Computed values

According to PBEsol, orthorhombic Nb4Ta2TiZrGe4 (No. 25) has a ΔHf of -0.50 eV per atom.

According to PBEsol, trigonal Cu3Ag2Rh (No. 156) has a density of states within about 0.2 eV of the Fermi energy of 0.633 states/eV per atom.